rhombohedral Li8SnO6 (R-3) by r2SCAN → magnetic moment per atom 0.0 Bohr magnetons per atom
cubic Cs2RbLuF6 (Fm-3m) by r2SCAN → magnetic moment per atom 0.0 Bohr magnetons per atom